First-principles data

Formula & System & Method & Remark & Result \\
\hline
pristine TiN(100) & surface N atom (bonded to 5 Ti, and to Si of the adsorbate; 0.1 Å above the adsorbate-free surface's top heavy atom) beside the adsorbed product of the step SiH3(NSi2H6) → SiH3* + NSi2H6*, surface coverage 0.86 nm⁻² & RPBE ΔSCF on r2SCAN+rVV10 geometries & its lab check passed, but had no case like this; the program warned about the relaxation's electronic state; the product may have lower forms & EB(N 1s) (EF = 0, calibrated to one experimental line) 397.62 eV; XPS chemical shift of N 1s from the substrate component 0.40 eV \\
(0001) surface of β-Si3N4 with NH2 and NH coverages of 6.0 and 6.0 nm⁻² & surface N atom (bonded to Si, and to W of the adsorbate; accepting an H bond from N; level with the adsorbate-free surface's top heavy atom) beside the adsorbed product of the step N-WCl4* + N2H4 → N-WCl3(NHNH2)* + HCl (earlier: WCl5 binds at N-H and loses Cl as HCl), surface coverage 0.67 nm⁻² & r2SCAN ΔSCF on r2SCAN+rVV10 geometries & its lab check passed, but had no case like this; the product may have lower forms & BE(N 1s) relative to E_vac of the surface prior to adsorption (single-line experimental calibration) 400.46 eV; XPS chemical shift of N 1s from the substrate component 0.04 eV; N 1s initial-state shift vs. the substrate line 0.51 eV; final-state relaxation term in BE(N 1s) − BE(substrate N 1s) -0.47 eV \\